Computed values

| Crystal | System | Method | Remark | Log10 of the net rate per site in s⁻¹, ignoring competing reactions (150 °C) | Log10 of the net rate per site in s⁻¹, ignoring competing reactions (250 °C) | Log10 of the net rate per site in s⁻¹, ignoring competing reactions (350 °C) |
|---|---|---|---|---|---|---|
| OH-terminated amorphous SiO2 (4.1 OH nm⁻²) | reaction O-[C3H9Si]* + Hf(OtBu)4 → O-Hf(OtBu)3* + [C3H9Si]OtBu (Hf(OtBu)4 = tetrakis(tert-butoxo)hafnium) at a full inhibitor layer of (dimethylamino)trimethylsilane (bound by SiMe3(NMe2) + H* → SiC3H9* + C2H7N; 2.8 per nm²), less one molecule per cell,, 1.45 nm² surface unit cell, gas-phase pressure of 10 Pa | transition-state theory on HSE06-D3(BJ)//r2SCAN+rVV10 | not checked against measurements; one patch of a glass that a learned potential made; the slab has a lower form; with estimated vibrations | -34.1 | -28.8 | -25.2 |